First-principles data

r²SCAN with HSE06 band edges gives a C_O center in B-Ta2O5 (site 8f at 0.11 0.45 0.97) a zero-phonon line for hole capture in charge state +2 of 2.68 eV, a Franck–Condon shift for hole capture at charge +2 of 0.99 eV, an avg. phonon energy (h⁺ capture at q = +2) of 101 meV, a classical barrier for nonradiative hole capture in charge state +2 of 0.72 eV, a PL peak position for radiative hole capture by the +2 charge state of 1.69 eV and a free-to-bound emission linewidth at 300 K (hole capture in charge state +2) of 0.76 eV.
r²SCAN+rVV10 with HSE06 band edges gives a H_i center in NaCl-type CaSe a zero-phonon line energy E_ZPL for capture of an electron by the defect with charge 0 of 1.56 eV, a lattice relaxation energy for electron capture by the 0 charge state of 0.78 eV, a mean energy of the phonons coupled to electron capture by a center of charge 0 of 23 meV, a S (Huang–Rhys, lower bound) for e⁻ capture at q = 0 of 33.5, a classical energy barrier to non-radiative electron capture by the defect in charge state 0 of 0.20 eV and an emission peak energy for radiative electron capture in charge state 0 of 0.78 eV.
r²SCAN+rVV10 with HSE06 band edges predicts that a Vac_Ag center in InMg2AgSe4 [I-42m, #121] (remark: further charges may be stable) has a zero-phonon line energy E_ZPL for capture of an electron by the defect with charge 0 of 1.79 eV, a lattice relaxation energy for electron capture by the 0 charge state of 0.48 eV, a mean energy of the phonons coupled to electron capture by a center of charge 0 of 21 meV, a S (Huang–Rhys, lower bound) for e⁻ capture at q = 0 of 23.1, a classical energy barrier to non-radiative electron capture by the defect in charge state 0 of 0.89 eV and an emission peak energy for radiative electron capture in charge state 0 of 1.31 eV.
r²SCAN with HSE06 band edges predicts that a Te_i center in La2O2Te [I4/mmm, #139] has a zero-phonon line energy E_ZPL for capture of an electron by the defect with charge +1 of 2.08 eV, a lattice relaxation energy for electron capture by the +1 charge state of 0.35 eV, a mean energy of the phonons coupled to electron capture by a center of charge +1 of 21 meV, a S (Huang–Rhys, lower bound) for e⁻ capture at q = +1 of 16.7, a classical energy barrier to non-radiative electron capture by the defect in charge state +1 of 2.16 eV and an emission peak energy for radiative electron capture in charge state +1 of 1.73 eV.